First-principles data

Q: What does DD-PBE0 on HSE06 geometries give for B on Ga's site next to a vacancy of Ga in wurtzite GaN (P63mc) (charge -1, spin 1, about C1 symmetry, nucleus: Ga with 4 N at 1.92 to 1.95 Å, 3.98 Å from the atom with the most spin) (remark: the sign means little, as η is near 1)?
A: The C_Q(⁶⁹Ga) is -9.75 MHz.